Compound  Space group  Case  Theory  Remark  Result
BaMgAu  P4/nmm, No. 129  (100) surface plane, 13.4 Å thick film  GGA-PBEsol  doubtful  DOS within ~0.2 eV of EF 0.805 states/eV per atom
perovskite SrIrO3  Pnma  (100) surface, 5.6 Å film  LDA  -  DOS within ~0.2 eV of EF 0.648 states/eV per atom
CaZnGa3  I4mm  (100) surface, 8.3 Å film  r2SCAN+SOC  -  DOS within ~0.2 eV of EF 0.415 states/eV per atom
MgY2Sc  P4mm  -  LDA  -  DOS within ~0.2 eV of EF 1.552 states/eV per atom; mean Fermi speed 1.935 10⁵ m/s
Co3Ni  Pm-3m  (111) surface, 6.0 Å film  LDA  doubtful  DOS within ~0.2 eV of EF 1.341 states/eV per atom; spin polarization near the Fermi level -62.76 %
ZrTiSn  P4/nmm, No. 129  -  v2-sregTM  -  DOS within ~0.2 eV of EF 0.966 states/eV per atom
Ca3IrAl3Si2  P-62m  -  rev-vdW-DF2  doubtful  DOS within ~0.2 eV of EF 0.686 states/eV per atom
BaNi2Ga2  I4/mmm, No. 139  (100) surface plane, 4.2 Å thick film  r2SCAN+rVV10  doubtful  DOS within ~0.2 eV of EF 0.701 states/eV per atom
Ag2Al  Cm, No. 8  (010) surface plane, 5.8 Å thick film  HSE  doubtful  DOS within ~0.2 eV of EF 0.215 states/eV per atom
BaAuSn3  I4mm, No. 107  (100) surface plane, 10.0 Å thick film  mBEEF  doubtful  DOS within ~0.2 eV of EF 0.310 states/eV per atom
CuSe2 (copper diselenide)  -  (10-10)-oriented slab, approximately 10 Å thick, with Te on the outermost Se sites  LDA  -  DOS within ~0.2 eV of EF 0.503 states/eV per atom
Ti2MoFe  P4/mmm, No. 123  (110) surface plane, 4.3 Å thick film  GGA-PBEsol  -  DOS within ~0.2 eV of EF 1.147 states/eV per atom